Formula & Space group & Theory & Result \\
\hline
CuTlSbSe$_3$ & P2$_1$/m & r²SCAN+rVV10 & C$_{abs}$/V of a small sphere in water (400–700 nm) 8.2 μm²/μm³; C$_{abs}$/V of a small sphere in water (700–1350 nm) 5.2 μm²/μm³ \\
SrSe$_2$F$_{10}$ & C2/c & r²SCAN+rVV10 & mean Bader charge on strontium atoms 1.78 e; mean Bader charge on selenium atoms 2.45 e; mean Bader charge on fluorine atoms -0.67 e \\
Zn$_{11}$NiMg & C2/m & r2SCAN & lightness (L*) 87; colour parameter a* 2; b* -2; chroma in the CIE L*a*b* colour space 3 \\
AlNaSiS$_4$ & Cmcm & r2SCAN & electron effective mass m* 0.42 m0 \\